- monoclinic HfO2 (P21/c), Br on O's site, charge +2, spin 1/2, on the O site with 3 Hf at a mean 2.08 Å, about C1 symmetry: r2SCAN on HSE06 geometries (remark: this charge is never the stable one) net spin on all the Br atoms 0.29 electrons, net spin on all the Hf atoms 0.00 electrons, net spin on all the O atoms 0.72 electrons